Calculated properties

Na2Ru(NO)(NO2)4(OH)·2H2O (C2/m) by r2SCAN + spin-orbit coupling => r²SCAN bandgap including SOC 2.44 eV
I6 Rb4 Yb1 (R-3c, no. 167) by r2SCAN + spin-orbit coupling => r²SCAN bandgap including SOC 0.52 eV
Cs1 F4 Ga1 (P4/mmm, no. 123) by r2SCAN + spin-orbit coupling => r²SCAN bandgap including SOC 6.40 eV
C<sub>8</sub>H<sub>20</sub>Br<sub>4</sub>N<sub>2</sub>Pb (P2<sub>1</sub>/c, no. 14) by r2SCAN + spin-orbit coupling => r²SCAN bandgap including SOC 2.00 eV
Ag1 Cu1 F6 Pt1 (P4<sub>2</sub>nm, no. 102) by r2SCAN + spin-orbit coupling => r²SCAN bandgap including SOC 0.60 eV
Na2 P3 (Fmmm, no. 69) by r2SCAN + spin-orbit coupling => r²SCAN bandgap including SOC 0.48 eV
Ag1 S3 Sn1 Y1 (C2/m, no. 12) by r2SCAN + spin-orbit coupling => r²SCAN bandgap including SOC 1.12 eV
Al1 H4 (P-31m, no. 162) by r2SCAN + spin-orbit coupling => r²SCAN bandgap including SOC 4.65 eV
orthorhombic lanthanum indate by r2SCAN + spin-orbit coupling => r²SCAN bandgap including SOC 3.50 eV
Au2 Br1 Cl3 Rb6 (C2/m, no. 12) by r2SCAN + spin-orbit coupling => r²SCAN bandgap including SOC 3.40 eV
AgAuF4 (Immm) by r2SCAN + spin-orbit coupling => r²SCAN bandgap including SOC 1.78 eV
Nb3TeI3Cl4 (P3m1) by r2SCAN + spin-orbit coupling => r²SCAN bandgap including SOC 0.91 eV
ammonium aluminum carbonate hydroxide (NH<sub>4</sub>Al(CO<sub>3</sub>)(OH)<sub>2</sub>) (Pnma, no. 62) by r2SCAN + spin-orbit coupling => r²SCAN bandgap including SOC 6.09 eV
Ca2 Ge1 S4 (Ama2, no. 40) by r2SCAN + spin-orbit coupling => r²SCAN bandgap including SOC 2.90 eV
C<sub>2</sub>H<sub>4</sub>LiNaO<sub>5</sub> (P-1, no. 2) by r2SCAN + spin-orbit coupling => r²SCAN bandgap including SOC 5.19 eV
C<sub>6</sub>H<sub>6</sub>AgClN<sub>4</sub>O<sub>4</sub> (P-1, no. 2) by r2SCAN + spin-orbit coupling => r²SCAN bandgap including SOC 3.80 eV
Mg1 O6 Sn1 Tl2 (R3, no. 146) by r2SCAN + spin-orbit coupling => r²SCAN bandgap including SOC 1.01 eV
silica (SiO<sub>2</sub>) (Ima2, no. 46) by r2SCAN + spin-orbit coupling => r²SCAN bandgap including SOC 6.45 eV [expt.: SiO2 (amorphous, fused silica): band gap 9.0 eV (298 K)]
Ca<sub>2</sub>(SO<sub>4</sub>)<sub>2</sub>·H<sub>2</sub>O (P3<sub>1</sub>, no. 144) by r2SCAN + spin-orbit coupling => r²SCAN bandgap including SOC 6.45 eV
Be1 O2 Rb2 (C2/m, no. 12) by r2SCAN + spin-orbit coupling => r²SCAN bandgap including SOC 2.69 eV
I1 Po1 Y1 (Pmmn, no. 59) by r2SCAN + spin-orbit coupling => r²SCAN bandgap including SOC 0.74 eV
K3TcO4 (Pmn21) by r2SCAN + spin-orbit coupling => r²SCAN bandgap including SOC 1.21 eV
C<sub>17</sub>H<sub>10</sub>ClF<sub>4</sub>N<sub>3</sub> (P-1, no. 2) by r2SCAN + spin-orbit coupling => r²SCAN bandgap including SOC 3.02 eV
Br2 I3 Rb5 (C2/m, no. 12) by r2SCAN + spin-orbit coupling => r²SCAN bandgap including SOC 4.16 eV